formula  space group  method  result
MgSr2BaSi2O8  No. 164  r²SCAN  average Ba vibrational frequency ω_av 97 cm^-1; average Sr vibrational frequency ω_av 140 cm^-1; average Mg vibrational frequency ω_av 334 cm^-1; average Si vibrational frequency ω_av 597 cm^-1; average O vibrational frequency ω_av 445 cm^-1
AuRhF6  R-3  r²SCAN  average Au vibrational frequency ω_av 122 cm^-1; average Rh vibrational frequency ω_av 262 cm^-1; average F vibrational frequency ω_av 303 cm^-1
Sc6Al2O  Fm-3m  r²SCAN  average Sc vibrational frequency ω_av 179 cm^-1; average Al vibrational frequency ω_av 224 cm^-1; average O vibrational frequency ω_av 372 cm^-1
alpha-BiBr  C2/m  r²SCAN+rVV10  average Bi vibrational frequency ω_av 78 cm^-1; average Br vibrational frequency ω_av 92 cm^-1
BaMo2O11Se2  No. 36  r²SCAN  average Ba vibrational frequency ω_av 86 cm^-1; average Mo vibrational frequency ω_av 267 cm^-1; average Se vibrational frequency ω_av 251 cm^-1; average O vibrational frequency ω_av 435 cm^-1
TiBi2O5  No. 36  r²SCAN  average Bi vibrational frequency ω_av 102 cm^-1; average Ti vibrational frequency ω_av 373 cm^-1; average O vibrational frequency ω_av 374 cm^-1
CrLiBr4  No. 10  r²SCAN+U+rVV10  average Li vibrational frequency ω_av 263 cm^-1; average Cr vibrational frequency ω_av 229 cm^-1; average Br vibrational frequency ω_av 120 cm^-1
MgCa4Te5  No. 166  r²SCAN+rVV10  average Ca vibrational frequency ω_av 163 cm^-1; average Mg vibrational frequency ω_av 160 cm^-1; average Te vibrational frequency ω_av 92 cm^-1
CH3CsN2O  No. 19  r²SCAN+rVV10  average Cs vibrational frequency ω_av 61 cm^-1; average C vibrational frequency ω_av 967 cm^-1; average O vibrational frequency ω_av 462 cm^-1; average N vibrational frequency ω_av 591 cm^-1; average H vibrational frequency ω_av 1735 cm^-1
UNa8O6  No. 148  r²SCAN+rVV10  average Na vibrational frequency ω_av 193 cm^-1; average U vibrational frequency ω_av 160 cm^-1; average O vibrational frequency ω_av 358 cm^-1
BeZn3Te4  No. 215  r²SCAN+rVV10  average Zn vibrational frequency ω_av 144 cm^-1; average Be vibrational frequency ω_av 403 cm^-1; average Te vibrational frequency ω_av 118 cm^-1
KClO4  Pnma  r²SCAN  average K vibrational frequency ω_av 110 cm^-1; average Cl vibrational frequency ω_av 651 cm^-1; average O vibrational frequency ω_av 477 cm^-1
WTaCa2O6  No. 146  r²SCAN+U  average Ca vibrational frequency ω_av 197 cm^-1; average Ta vibrational frequency ω_av 184 cm^-1; average W vibrational frequency ω_av 170 cm^-1; average O vibrational frequency ω_av 421 cm^-1
W2ScAgO8  No. 15  r²SCAN  average Ag vibrational frequency ω_av 97 cm^-1; average Sc vibrational frequency ω_av 259 cm^-1; average W vibrational frequency ω_av 192 cm^-1; average O vibrational frequency ω_av 460 cm^-1
Mn4Be3Si3O12Se  No. 218  r²SCAN+U  average Be vibrational frequency ω_av 669 cm^-1; average Mn vibrational frequency ω_av 189 cm^-1; average Si vibrational frequency ω_av 595 cm^-1; average O vibrational frequency ω_av 517 cm^-1; average Se vibrational frequency ω_av 143 cm^-1
YSe2O6  No. 14  r²SCAN  average phonon frequency 353 cm^-1; Debye temp. (from avg. phonon frequency) 677 K; largest gap in the vibrational density of states (VDOS) 143 cm^-1; vibrational energy at 0 K 65.6 meV/atom; heat capacity per unit mass at constant volume and 298 K 0.501 J/g·K
AgPd2Ca2  No. 71  r²SCAN  average Ca vibrational frequency ω_av 154 cm^-1; average Pd vibrational frequency ω_av 106 cm^-1; average Ag vibrational frequency ω_av 102 cm^-1
cupromolybdite (Mo2Cu3O9)  -  r²SCAN  average Cu vibrational frequency ω_av 200 cm^-1; average Mo vibrational frequency ω_av 295 cm^-1; average O vibrational frequency ω_av 431 cm^-1
Zn2EuAs2  No. 164  r²SCAN  average Eu vibrational frequency ω_av 89 cm^-1; average Zn vibrational frequency ω_av 128 cm^-1; average As vibrational frequency ω_av 159 cm^-1
MnNaCs2F6  No. 12  r²SCAN+U  average Cs vibrational frequency ω_av 66 cm^-1; average Na vibrational frequency ω_av 209 cm^-1; average Mn vibrational frequency ω_av 302 cm^-1; average F vibrational frequency ω_av 247 cm^-1
SnPr2S5  No. 55  r²SCAN  average phonon frequency 186 cm^-1; Debye temp. (from avg. phonon frequency) 356 K; largest gap in the vibrational density of states (VDOS) 0 cm^-1; vibrational energy at 0 K 34.6 meV/atom; heat capacity per unit mass at constant volume and 298 K 0.329 J/g·K
BiIrZr  No. 216  r²SCAN  average Zr vibrational frequency ω_av 178 cm^-1; average Ir vibrational frequency ω_av 123 cm^-1; average Bi vibrational frequency ω_av 115 cm^-1
CrAl2InS6  No. 15  r²SCAN  average In vibrational frequency ω_av 117 cm^-1; average Al vibrational frequency ω_av 327 cm^-1; average Cr vibrational frequency ω_av 221 cm^-1; average S vibrational frequency ω_av 255 cm^-1
NbInBa2O6  No. 225  r²SCAN  average Ba vibrational frequency ω_av 100 cm^-1; average In vibrational frequency ω_av 186 cm^-1; average Nb vibrational frequency ω_av 258 cm^-1; average O vibrational frequency ω_av 375 cm^-1
In3GeO6  No. 36  r²SCAN  average In vibrational frequency ω_av 149 cm^-1; average Ge vibrational frequency ω_av 276 cm^-1; average O vibrational frequency ω_av 388 cm^-1
Rh2CoO4  No. 227  r²SCAN+U  average Co vibrational frequency ω_av 204 cm^-1; average Rh vibrational frequency ω_av 261 cm^-1; average O vibrational frequency ω_av 493 cm^-1
Ni2YB2C  No. 139  r²SCAN  average Y vibrational frequency ω_av 160 cm^-1; average Ni vibrational frequency ω_av 219 cm^-1; average B vibrational frequency ω_av 539 cm^-1; average C vibrational frequency ω_av 621 cm^-1
OsPr2NaO6  No. 14  r²SCAN  average Na vibrational frequency ω_av 260 cm^-1; average Pr vibrational frequency ω_av 133 cm^-1; average Os vibrational frequency ω_av 191 cm^-1; average O vibrational frequency ω_av 414 cm^-1
V2Mg4O9  No. 165  r²SCAN  average Mg vibrational frequency ω_av 322 cm^-1; average V vibrational frequency ω_av 336 cm^-1; average O vibrational frequency ω_av 457 cm^-1
Ba2CrTaO6  Fm-3m  r²SCAN+U  average Ba vibrational frequency ω_av 122 cm^-1; average Cr vibrational frequency ω_av 294 cm^-1; average Ta vibrational frequency ω_av 185 cm^-1; average O vibrational frequency ω_av 416 cm^-1
rhombohedral perovskite GaLaO3  -  r²SCAN  average La vibrational frequency ω_av 130 cm^-1; average Ga vibrational frequency ω_av 244 cm^-1; average O vibrational frequency ω_av 397 cm^-1
cubic Zr2C  Fd-3m  r²SCAN  average Zr vibrational frequency ω_av 189 cm^-1; average C vibrational frequency ω_av 534 cm^-1